Formula  Theory  Remark  Exchange rate per path with a surface atom at 25 °C [s⁻¹]  Exchange rate per path with a surface atom at 100 °C [s⁻¹]  Exchange rate per path with a surface atom at 250 °C [s⁻¹]  Exchange rate per path with a surface atom at 400 °C [s⁻¹]
a single Cu adatom on Cu(111) with Sb in a quarter of its top layer  transition-state theory on PBEsol with r2SCAN+rVV10's prefactor  not checked against measurements; the added element's arrangement is assumed; the prefactor is assumed, and may be tenfold off  0.12  53  56000  2.7e+06
a single Ru adatom on Mo(110) with Si in a quarter of its top layer  transition-state theory on PBEsol with r2SCAN+rVV10's prefactor  not checked against measurements; the added element's arrangement is assumed; the prefactor is assumed, and may be tenfold off  0.070  39  52000  2.8e+06